## intermetallic Nb$_6$RhAu [Pm-3]
vdW-DF-cx results
electronic DOS in a window of about ±0.4 eV centered on the Fermi energy: 1.028 states/eV per atom

## GaNbO4 [I41md], (110) surface, 4.6 Å film
HSEsol results
valence band maximum below the vacuum level: 9.10 eV

## Y2CuGa [P4/mmm], Sn substituting for Ga, 1 in 8
r²SCAN results
substitution energy: -0.12 eV

## hafnium nickel zinc nitride Hf$_2$NiZnN [P4/nmm], (100) surface, 6.8 Å film
HSE results
electronic DOS in a window of about ±0.2 eV centered on the Fermi energy: 0.462 states/eV per atom